{"compound": "trigonal lithium metaniobate", "system": "Ta_Nb center, in the growth that favours it most, with chemical potentials relative to the elements of -2.05 eV for Ta and -1.31 eV for Nb", "method": "r²SCAN with HSE06 band edges", "remark": "not checked against measurements", "formation energy with Fermi level at valence band top (charge +4) [eV]": -3.90, "formation energy with Fermi level at valence band top (charge +3) [eV]": -2.66, "formation energy with Fermi level at valence band top (charge +2) [eV]": -1.69, "formation energy with Fermi level at valence band top (charge 0) [eV]": 0.00, "formation energy with Fermi level in mid gap [eV]": 0.00}
{"compound": "zinc-blende InAs", "space_group": "F-43m", "system": "vanadium (V, which isn't a vacancy) on In's site, in the growth that favours it most, with chemical potentials relative to the elements of -1.36 eV for V and -0.72 eV for In", "method": "r²SCAN+rVV10 with HSE06 band edges", "remark": "not checked against measurements", "formation energy with Fermi level at valence band top (charge +2) [eV]": 1.82, "formation energy with Fermi level at valence band top (charge 0) [eV]": 1.24, "formation energy with Fermi level at valence band top (charge -1) [eV]": 2.31, "formation energy with Fermi level in mid gap [eV]": 1.24}